* Zn3Fe2SiS8 [P21]: r2SCAN meta-GGA calculated energy band gap 1.14 eV
* PbMgCd₄O₂(OH)₆F₄ [Pm]: HSE06 hybrid DFT calculated energy band gap 2.25 eV
* Zn₃Au₂F₁₂ [P1̄], no spin: r2SCAN meta-GGA calculated energy band gap 2.17 eV
* Cu₂Zn₃O₄ [Cc]: r2SCAN meta-GGA calculated energy band gap 0.00 eV
* Y2ZnRuO6 [Pmmm]: r2SCAN meta-GGA calculated energy band gap 0.73 eV
* MgFe2O4 [R-3m]: r2SCAN meta-GGA calculated energy band gap 1.48 eV
* CrIr2 [Cmcm]: r2SCAN meta-GGA calculated energy band gap 0.00 eV
* SrNbVO₆ [P2₁/c]: r2SCAN meta-GGA calculated energy band gap 3.55 eV
* Sr₂CrMn₂P₂O₂ [I4/mmm]: HSE06 hybrid DFT calculated energy band gap 1.26 eV
* Zn₂GaO₃(NO₃) [Cmc2₁]: r²SCAN+rVV10 calculated energy band gap 2.68 eV
* Ti2NiB2 [Cmmm]: r2SCAN meta-GGA calculated energy band gap 0.00 eV
* CoAgGe [P2₁/m]: r2SCAN meta-GGA calculated energy band gap 0.00 eV
* ZnSbF₆ [P1̄], no spin: r²SCAN+U+rVV10 calculated energy band gap 4.13 eV
* CaLaMgTaO₆ [Pc], start: HSE06: GW (G0W0@HSE06) calculated energy band gap 6.95 eV
* InAlO [Cc], no spin: r2SCAN meta-GGA calculated energy band gap 0.00 eV
* Ba₄Zn₃Fe₂Si₃O₁₆ [P1]: HSE06 hybrid DFT calculated energy band gap 4.25 eV